First-principles data

hexagonal BeZr2P2 (space group P6_3/mmc, #194) by r2SCAN meta-GGA => V/N 15.6 Å^3/atom
alpha-V2O5 (space group Pmmn, #59) by r2SCAN+rVV10 => D_calc 3.50 g cm⁻³, E_coh 5.94 eV per atom [measured: density = 3.36 g/cm³ (orthorhombic), cohesive energy = 5.68 eV per atom (atomization enthalpy at 298 K, from measured heats, thermochemical cycle)]